First-principles data

| Compound | Space group | System | Theory | Remark | Result |
|---|---|---|---|---|---|
| amorphous SiO2 slab bearing 4.1 OH per square nanometer of surface | - | band of the twist of CH2 bonded to C and N (mixed with the bend of OH bonded to Si; the higher in wavenumber of 2 such; one mode per cell) at the reacting site after the step O-H* + SiMe3(NC4H8) → O-SiMe2(NC4H8)* + CH4, 1.5 nm² cell | rev-vdW-DF2 | such values missed their lab check in r2SCAN+rVV10; one small patch, and a learned potential made the glass; the product may have lower forms | ω_harm 1222 cm-1 |
| otherwise H-covered Si(001)-2×1 | - | band of the Si-Cl stretch of Cl bonded to Si (one mode per cell) at the reacting site before the step Cl* + H* → HCl(g) (with one atom from each of two neighbouring top atoms that aren't dimerised (SiH-Cl and GeH-H); each site atom also has an outer H), 2.4 nm² cell | rev-vdW-DF2 | - | ω_harm 508 cm-1 |
| β-Si3N4(0001) with 6.0 NH2/nm² and 6.0 NH/nm² | - | gain peak (mostly the N-H stretch of hydrogen-bonded NH bonded to two Si; the lower in wavenumber of 2 such) in the infrared difference spectrum (after less before, reacting groups only, field normal to the surface, 20 cm-1 line width) of the step N-H* + SiHCl3 → N-SiHCl2* + HCl, 1.5 nm² cell | r2SCAN+rVV10 | such values missed their lab check in r2SCAN+rVV10; the product may have lower forms | ω_harm 3219 cm-1 |
| monoclinic HfO2 | P21/c | Nb on Hf's site next to Si on Hf's site, charge 0, C1 symmetry, local vibrational mode: the 2nd highest of 2, mainly a stretch of O-Si | RPBE at r2SCAN's lattice | its lab check passed, but had no case like this; may lie within the host's longitudinal optical band | harmonic vibrational wavenumber 838 cm-1 |
| NH2/H-terminated AlN(10-10) (one NH2 on each surface Al, one H on each surface N) | - | band of the bend of NH bonded to three Al (the highest in wavenumber of 4 such; one mode per cell) at the reacting site before the step N-H* + N-Hf(NH2)3* → (N)2Hf(NH2)2* + NH3 (earlier: HfCl4 binds at N-H and loses Cl as HCl, then NH3 replaces the grafted group's Cl with NH2, releasing HCl (three times)), 0.9 nm² cell | rev-vdW-DF2 | - | ω_harm 1050 cm-1 |
| 4H-SiC(0001), with one OH on each top Si atom | - | band of the O-H stretch of hydrogen-bonded OH bonded to Hf and Si (the higher in wavenumber of 2 such; one mode per cell) at the reacting site after the step O-H* + Hf(NMe2)4 → O-Hf(NMe2)3* + HNMe2, 1.0 nm² cell | r2SCAN+rVV10 | an idealized termination; the product may have lower forms | ω_harm 3563 cm-1; harmonic wavenumber with deuterium substituted for hydrogen 2593 cm-1 |
| OH-terminated α-Al2O3(0001) with 15.3 bridging OH nm⁻² | - | band of the O-H stretch of hydrogen-bonded OH bonded to two Al (one mode per cell) at the reacting site after the step O-H* + SiH3(NSi2H6) → O-SiH3* + disilazane, 1.4 nm² cell | PBEsol | such values missed their lab check in r2SCAN+rVV10; the product may have lower forms | ω_harm 3607 cm-1 |
| 2H-tungsten(IV) selenide | - | substitutional Ta on the W site neighboring substitutional N on the Se site, 2H polytype, at the measured lattice, charge 0, Cs symmetry, local vibrational mode: the 2nd highest of 4 | r2SCAN | - | harmonic vibrational wavenumber 596 cm-1; harmonic LVM frequency (defect nitrogen as ¹⁵N instead of ¹⁴N) 577 cm-1 |
| clean W(110) | - | band of the W-C stretch of CH bonded to two C and W (mixed with the skeletal bend at CH bonded to two C and three W; bend of CH bonded to two C and W; the higher in wavenumber of 2 such; one mode per cell) at the reacting site after the step RuCp2 → Ru(C5H5)* + C5H5*, 1.1 nm² cell | rev-vdW-DF2 | such values missed their lab check in r2SCAN+rVV10; the product may have lower forms | ω_harm 614 cm-1 |
| zinc-blende indium monophosphide | - | P on the In site neighboring P on the In site, charge 0, C1 symmetry, local vibrational mode: the 10th highest of 15 found about its light atoms, mostly of atoms other than the defect's P and P, in a phonon gap | r2SCAN | its lab check passed, but had no case like this; further local modes may be missing | harmonic vibrational wavenumber 260 cm-1 |
| bare Ru(0001) | - | band of the C-C stretch of CH3 bonded to C (2 modes per cell) at the reacting site before the step ZnEt* → Zn* + Et* (earlier: ZnEt2 dissociates at its bond to Et), 1.0 nm² cell | r2SCAN+rVV10 | such values missed their lab check in r2SCAN+rVV10 | mean harmonic wavenumber weighted by IR intensity 993 cm-1 |
| bixbyite yttrium sesquioxide | - | substitutional Si on the Y site neighboring substitutional F on the O site, charge 0, C1 symmetry, local vibrational mode: the highest of 3 | HSE06 at r2SCAN's lattice | its lab check passed, but had no case like this | harmonic vibrational wavenumber 764 cm-1 |
| rutile tin(IV) oxide | P42/mnm | substitutional Sb on the Sn site neighboring substitutional N on the O site, charge 0, Cs symmetry, local vibrational mode: the only one | HSE06 at r2SCAN's lattice | its lab check passed, but had no case like this | harmonic vibrational wavenumber 873 cm-1 |
| otherwise H-covered Ge(110) | - | band of the bend of GeH bonded to three Ge (4 modes per cell) beside the reacting site before the step H2S(g) → SH* + H* (at two bonded surface atoms (bare Ge and bare Ge)), 1.4 nm² cell | PBEsol | - | mean harmonic wavenumber weighted by IR intensity 543 cm-1 |
| amorphous InGaZnO4 slab bearing 6.9 OH per square nanometer of surface | - | loss peak (mostly the symmetric C-H stretch of CH3 bonded to C) in the infrared difference spectrum (after less before, reacting groups only, field normal to the surface, 20 cm-1 line width) of the step O-SiH2(NHtBu)* + H2O → O-SiH2(OH)* + tBuNH2 (earlier: SiH2(NHtBu)2 binds at O-H and loses NHtBu as tBuNH2), 1.2 nm² cell | r2SCAN+rVV10 | such values missed their lab check in r2SCAN+rVV10; one small patch, and a learned potential made the glass; the product may have lower forms | ω_harm 3021 cm-1 |
| clean Mo(110) | - | band of the twist of CH2 bonded to C and three Mo (mixed with the antisymmetric deformation of CH3 bonded to C; rock of CH3 bonded to C; one mode per cell) at the reacting site before the step Et* → CH2=CH2* + H* (earlier: Et is adsorbed alone), 1.1 nm² cell | rev-vdW-DF2 | such values missed their lab check in r2SCAN+rVV10 | ω_harm 1131 cm-1 |